Computed values

In$_{3}$Ni$_{2}$ (P$\bar{3}$m1, trigonal), (0001) face, 5.3 Å thin film by PBEsol => mean nearest-neighbour distance 2.653 Å, extent of the slab's atomic coordinates along the surface normal 3.696 Å, shortest interatomic distance d$_{min}$ 2.643 Å
TiHfGeSi$_{3}$ (C2, monoclinic), (100) face, 4.3 Å thin film by LDA => mean nearest-neighbour distance 2.480 Å, extent of the slab's atomic coordinates along the surface normal 2.388 Å, shortest interatomic distance d$_{min}$ 2.405 Å
Hg$_{2}$PBr (R3m, rhombohedral), two-dimensional structure, 3L by PBE+D3(BJ) => mean nearest-neighbour distance 2.578 Å, distance between the outermost atomic planes 18.72 Å, average layer spacing d$_{avg}$ 7.335 Å
CoMn (P$\bar{6}$m2, hexagonal), (11$\bar{2}$0) face, 3.7 Å thin film by PBEsol (remark: doubtful) => mean nearest-neighbour distance 2.219 Å, extent of the slab's atomic coordinates along the surface normal 2.270 Å, shortest interatomic distance d$_{min}$ 2.088 Å
ε-TaN (P$\bar{6}$2m, hexagonal), (10$\bar{1}$0) face, 7.5 Å thin film by PBEsol => mean nearest-neighbour distance 2.078 Å, extent of the slab's atomic coordinates along the surface normal 5.591 Å, shortest interatomic distance d$_{min}$ 2.044 Å
Hf$_{2}$Se$_{3}$S$_{3}$ (Pm, monoclinic), two-dimensional structure, 2L by PBE+D3(BJ) => mean nearest-neighbour distance 2.450 Å, distance between the outermost atomic planes 15.18 Å, average layer spacing d$_{avg}$ 9.043 Å
Ca$_{3}$S$_{2}$Se (P$\bar{6}$m2, hexagonal), (11$\bar{2}$0) face, 10.0 Å thin film by r2SCAN => mean nearest-neighbour distance 2.756 Å, extent of the slab's atomic coordinates along the surface normal 8.418 Å, shortest interatomic distance d$_{min}$ 2.660 Å
hcp Cu, (0001) face, 16.5 Å thin film by r2SCAN => mean nearest-neighbour distance 2.522 Å, extent of the slab's atomic coordinates along the surface normal 14.42 Å, shortest interatomic distance d$_{min}$ 2.518 Å
Mo$_{2}$W$_{3}$ (Fmmm, orthorhombic), (010) face, 4.4 Å thin film by PBEsol => mean nearest-neighbour distance 2.565 Å, extent of the slab's atomic coordinates along the surface normal 2.055 Å, shortest interatomic distance d$_{min}$ 2.547 Å
FeNi, (101) thin film, thickness ≈ 10 Å, indexed as {111} in the underlying cubic cell, Ru substituted for the outermost Fe by PBE => mean nearest-neighbour distance 2.509 Å, distance between the outermost atomic planes 8.339 Å, distance from a substituted site to the nearest host atom in the film 2.515 Å
HfZrTi2O8 (P1) by PBEsol => mean nearest-neighbour distance 1.913 Å, avg. distance from Zr to its 7 NNs 2.139 Å
MoGeSi (Pnma, orthorhombic), (100) face, 12.4 Å thin film by PBEsol => mean nearest-neighbour distance 2.521 Å, extent of the slab's atomic coordinates along the surface normal 11.28 Å, shortest interatomic distance d$_{min}$ 2.470 Å
Cd$_{2}$SSe (P3m1, trigonal), (11$\bar{2}$0) face, 4.2 Å thin film by r2SCAN => mean nearest-neighbour distance 2.500 Å, extent of the slab's atomic coordinates along the surface normal 2.713 Å, shortest interatomic distance d$_{min}$ 2.468 Å
Ni$_{2}$Pd (Immm, orthorhombic), (100) face, 5.3 Å thin film by PBE => mean nearest-neighbour distance 2.479 Å, extent of the slab's atomic coordinates along the surface normal 3.982 Å, shortest interatomic distance d$_{min}$ 2.453 Å
MgSiAs2, (11-20) film, about 10 Å thick (on the ordered crystal's own axes), with Sb for the outermost As by PBEsol => mean nearest-neighbour distance 2.400 Å, distance between the outermost atomic planes 9.722 Å, distance from a substituted site to the nearest host atom in the film 2.456 Å
Ca$_{2}$SbCl (P3m1, trigonal), (11$\bar{2}$0) face, 6.9 Å thin film by PBEsol => mean nearest-neighbour distance 2.794 Å, extent of the slab's atomic coordinates along the surface normal 4.932 Å, shortest interatomic distance d$_{min}$ 2.664 Å